First-principles data

Compound  Space group  Theory  Formation energy from the elements [eV atom⁻¹]
MoPAs  Cmc2_1  r2SCAN  -0.43